Simulation summary

G₀W₀@r2SCAN predicts that Al$_4$CON$_2$ [I$\bar{4}$2m] has a theoretical least direct gap by G0W0 with spin-orbit coupling of 4.26 eV and a theoretical excess of the least direct gap over the band gap by G0W0 with spin-orbit coupling of 0.56 eV.
r2SCAN gives RaTeO4 [Pbcn] a volume of 18.1 Å³ per atom.
r2SCAN, Reuss's bound at 300 K predicts that δ′-Ti2N [I41/amd] has a Reuss bulk modulus at 300 K by r2SCAN of 184.5 GPa.
PBEsol predicts that LaGe [Cmcm] has a density of 6.76 g/cm³, an energy above competing phases of 23 meV/atom and a states at Fermi level of 0.93 per eV per atom.
r2SCAN+rVV10 predicts that Ho$_2$S$_3$ [R$\bar{3}$c] (remark: 4f moments left out) has a net magnetic moment of 0.00 μB per atom.
PBEsol gives Al$_3$Zr$_3$C$_5$ [P6$_3$/mmc] a formation energy of -0.59 eV per atom.
HSE06, without spin-orbit coupling gives wurtzite BP [P63mc] a theoretical band gap in the photodiode of 1.68 eV.
r2SCAN predicts that the (211) surface of ZrMn4Si2 [P42/mnm] has a surface energy of 1.84 J/m².
r2SCAN+rVV10 gives LaCO$_3$F [P$\bar{6}$2m] a net magnetic moment of 0.00 μB per atom.
an optimally tuned hybrid (PBE-based, with a spin-orbit correction) gives orthorhombic InLiSe$_2$ a theoretical excess of the least direct gap over the band gap, by the optimally tuned hybrid of 0.00 eV.
r2SCANh, of the electrons alone, at long wavelengths predicts that Ca$_2$Ge$_7$O$_{16}$ [P$\bar{4}$b2] has a birefringence of 0.002 and a refractive index of 1.781.
the Boltzmann equation for a metal (r2SCAN, scaled by Ziman's formula, with PBEsol's spin-orbit correction) gives HfSb [P2$_1$3] a phonon-limited resistivity at 77 K by Ziman's formula of 4.20 μΩ cm.